First-principles data

With PET-MAD-S 1.6 (machine-learned potential), we obtain for monoclinic Ag$_{5}$SbTe$_{4}$ (C2/m, monoclinic) a volume per atom of 26.2 A^3/atom.

Calculations on PtIn7 (Fm-3m) with MACE-MPA-0 (machine-learned potential) yield an isotropic shear modulus μ (Hill approximation) of 5.87 GPa, an isotropic Young's modulus in the Voigt–Reuss–Hill (VRH) scheme of 16.97 GPa, an elastic modulus C$_{11}$ of 58.02 GPa, an elastic modulus C$_{12}$ of 48.03 GPa, an elastic modulus C$_{44}$ of 6.54 GPa and a Poisson's ratio (Voigt–Reuss–Hill average) of 0.445.